First-principles data

HSE03 predicts that the (010) surface of Fe$_2$Co$_2$Al$_7$ (space group C2/m) (7.4 Å slab) (remark: doubtful: the k-mesh, or the interpolation on it, may be too coarse) has a work function φ of 4.04 eV.

LDA+U+SOC gives KRbU2O6 (space group Fm-3m) (remark: doubtful: it includes the strain energy of another functional's geometry) an enthalpy of mixing ΔH$_{mix}$ from the Pm$\bar{3}$m end members RbUO$_3$ and KUO$_3$ of 0.266 meV/atom.

HSE gives the Ge$_\text{S}^{0}$ defect (site 4 of 4) in KLaGeS$_4$ (space group P2$_1$) (vs. pure elements, 28 atoms/cell) a defect formation energy of 3.93 eV.

BEEF-vdW predicts that a free-standing 2D crystal of 2H-niobium ditelluride (space group P6$_3$/mmc) (2-layer stack) has a work function φ of 5.32 eV.

MS-B86bl predicts that Mg$_2$GeO$_4$ (magnesium orthogermanate) (space group I4$_1$/amd) has an optical transition energy (median) of 11.44 eV.

PBE0-1/3 predicts that the Zr$_\text{Ti}$ defect in Fe$_2$TiO$_5$ (ferric titanate) (space group C2/c) (1 in every 4 substituted) has a theoretical largest E$_g$ near the Fermi energy of 5.297 eV, a theoretical energy separation between the highest filled and lowest empty states of 5.297 eV, a net spin magnetization integrated over the cell of 0.000 μ_B and a maximum site-projected spin moment of 4.121 μ_B. Experiment gives undoped Fe2TiO5 (Cmcm) a band gap of 2.2 eV.

DD-r2SCANH predicts that PbO (lead(II) oxide) (space group I4/m) has a theoretical largest E$_g$ near the Fermi energy of 2.640 eV and a theoretical energy separation between the highest filled and lowest empty states of 2.640 eV. Measurements on PbO (α, P4/nmm) find a band gap of 1.96 eV (direct).

GGA-PBEsol predicts that Hf$_3$TiN$_4$ (space group Cmmm) has a density of states within about 0.4 eV of the Fermi energy of 0.376 states/eV per atom.

r²SCAN gives the (010) surface of Pd$_2$B (space group Pnnm) (5.1 Å slab) a theoretical bandgap of 0.00 eV.

GGA-PBEsol gives the Hf$_\text{Sr}$ defect in SrPdZnGa (space group R3m) (1 in every 8 substituted) a substitution energy E$_{sub}$ of 1.55 eV.

r²SCAN gives the (100) surface of Mg2Sn5 (space group P4/mbm) (15.6 Å film) a theoretical bandgap of 0.00 eV.

BEEF-vdW gives the Sr$_\text{Rb}$ defect (next to 3 Bi and 6 K) in Rb$_2$K$_4$SbBi (space group P$\bar{6}$m2) (x_Sr = 25%) (remark: doubtful) a net spin magnetization integrated over the cell of 0.440 μ_B and a maximum site-projected spin moment of 0.047 μ_B.